the EI fragmentation W(CO)4(PH3) + e⁻ → [PH3]⁺ + W(CO)4 + 2e⁻ (gas phase) was studied in PBE0-D3(BJ)//ωB97X-D3(BJ) (remark: not checked against measurements), where its minimum energy thermochemically required for the reaction at 0 K equals 11.40 eV.
CHC* dissociation into CH* and C* on the Al-terminated Al3Ta(110) surface was studied in optB88-vdW//rev-vdW-DF2 (remark: not checked against measurements), where its reaction energy with each species adsorbed separately equals 0.65 eV.
diffusion of the Ir vacancy along the Σ3 (112)[1-10] symmetric tilt grain boundary in CsCl-type IrAl was studied in RPBE (remark: not checked against measurements), where its migration energy along [1-10] equals 3.39 eV, its migration energy along [11-1] equals 3.57 eV, its excess migration barrier over bulk for the easiest direction equals -0.85 eV and its migration barrier in the easiest direction minus the bulk's, plus the segregation energy equals -0.63 eV.
Within r²SCAN+rVV10, wurtzite-type GaN with boron substituted on 16.7% of the cation sites ((0001) film at +1% biaxial strain, one quasi-random Ga40B8N48 cell) (remark: not checked against measurements; linear only in small fields) is found to have a static dielectric constant perpendicular to c at fixed strain of 10.67 and an ε∥(0) for E ∥ c at fixed strain of 13.85.
Within hybrid DFT (HSE06), NbReSi (space group No. 46) (r2SCAN structure, axes c < a < b) is found to have a product of bulk resistivity and electron mean free path for current along a, with constant mean free path of 53.4 ×10⁻¹⁶ Ω m², a b-axis ρ₀λ figure of merit in the constant-mean-free-path approximation of 45.1 ×10⁻¹⁶ Ω m², a ρ₀λ product along c (constant mean free path approximation) of 67.0 ×10⁻¹⁶ Ω m² and a ρλ (constant λ, from direction-averaged σ) of 53.7 ×10⁻¹⁶ Ω m².
the polar Pca2₁ phase of HfO2 with 6.25 cat.% La and F on 3.12% of anion sites (stress-free, one quasi-random Hf30La2O62F2 cell) was studied in DFT (PBEsol) (remark: not checked against measurements), where its average ion-clamped dielectric constant ε∞ equals 5.05.
the transition state in the aqueous cleavage of the Sn-O bond of Sn(OH)3-OSn(OH)3 (a cluster model of SnO2) by OH⁻ (2 further explicit waters, etchant at 1 mol/L, hydrolysis; at this point: Sn-O breaks) was studied in B3LYP-D4/C-PCM, where its r(Sn–O_leaving) equals 3.054 angstrom and its imaginary frequency magnitude equals 80 cm^-1.
Within RPBE + transition-state theory with r²SCAN vibrations, complex of one Al atom on an Ru site and one Ru vacancy in Ru2Al3 (space group No. 139) (remark: the same calculation in r2SCAN missed its lab check on diffusion in compounds; uses lower magnetic states in which it wasn't relaxed) is found to have a log₁₀(Dd / cm² s⁻¹) of the defect itself at 300 °C, perpendicular to the c axis of -23.1.
Within ωB97M-V//ωB97X-D3(BJ), the gas-phase abstraction Ni(acac)2 + OH → Ni(CH3C(O)CHC(CH2)O)(acac) + H2O (acac: acetylacetonate) (remark: this method missed its lab check on activation energies; a ground state's spin is unsure) is found to have an enthalpy of activation at 298 K relative to the separated reactants on the quartet path of -7.9 kJ mol⁻¹.
Within r²SCAN+rVV10, the removal of one surface atom as SiCl(g) on Si0.5Ge0.5(100)-(2×1), with one H on each dimer atom, after replacing 6.5 H per nm² by Cl (1.23 nm² cell) (remark: not checked against measurements; an upper bound; one random arrangement of the alloy) is found to have a lowest removal energy found among the sites, with any ligands supplied by the surface of 5.52 eV.
Within DFT (r2SCAN), h-BN-like Al0.67Sc0.33N with 8.33% Y substitution on the cation sublattice, layers constrained to be planar (clamped to the wurtzite phase's (0001) plane at +1% biaxial strain, one quasi-random Al28Sc16Y4N48 cell) (remark: not checked against measurements) is found to have an a-axis lattice constant of 3.362 angstrom and a cell length c of 4.542 angstrom.
Within optB88-vdW//rev-vdW-DF2, the loss of one Cl atom from adsorbed RhCl(PF3)2 to the Rh(111) surface, leaving Rh(PF3)2* and Cl*, at a chlorine precoverage of 2.5 atoms per nm² (1.57 nm² cell) (remark: the same calculation in rev-vdW-DF2 missed its lab check on clean surfaces' barriers; it may split as it lands) is found to have an activation barrier relative to the adsorbed reactant of 0.12 eV.
Within r²SCAN+rVV10, HfCl4 precursor or reactant on a fluorinated hexagonal wurtzite ZnO(10-10) surface with 11.9 fluorine atoms per nm² (coverage 0.75 per nm², intact) (remark: the surface is metastable, as it has a lower form; at best metastable, as a reacted form is lower in r2SCAN+rVV10; a bond of the surface opens) is found to have an E_def,surf of 3.01 eV, a molecular deformation energy on adsorption of 2.08 eV, an interaction energy between the distorted adsorbate and distorted surface of -7.59 eV, a non-local dispersion part of the adsorption energy of -0.76 eV, a ΔZPE of adsorption of 0.03 eV and a top harmonic vibrational wavenumber of the adsorbate of 371 cm^-1.
Mg-substituted m-phase HfO2 (P21/c) with a Mg cation fraction of 3.12% and a compensating O-vacancy fraction of 1.56% (clamped to the polar phase's (001) plane at -1% biaxial strain, in its own lowest orientation, one quasi-random Hf31MgO63 cell) was studied in DFT (r2SCAN) (remark: not checked against measurements), where its min(apc, bpc, cpc) equals 4.977 angstrom, its intermediate axis length of the pseudocubic unit cell equals 5.187 angstrom and its long-axis lattice parameter of the pseudocubic cell equals 5.317 angstrom.
Within DD-PBE0 on r²SCAN+rVV10 geometries, Hf-substituted anatase TiO2 (6 Hf on Ti sites per 8 formula units) (one quasi-random cell, stress-free, space group C2/m) (remark: not checked against measurements) is found to have a calculated electronic band gap of 4.9 eV.
Within r²SCAN+rVV10, the reaction HfCp(NMe2)3 → C11H22HfN3* + H* (by C-H scission; HfCp(NMe2)3 = (cyclopentadienyl)tris(dimethylamido)hafnium) at a full inhibitor layer of (dimethylamino)trimethylsilane (bound by SiMe3(NMe2) → SiC5H14N* + ½ H2; 1.9 per nm²) on clean Ru(0001) (1.57 nm² cell) (remark: an unconfirmed saddle; the inhibitors move aside, over an unknown barrier) is found to have a C–H distance of the forming or breaking bond in the activated complex of 1.59 angstrom, a H–Ru distance of the forming or breaking bond in the activated complex of 1.63 angstrom and a C–Ru distance of the forming or breaking bond in the activated complex of 2.34 angstrom.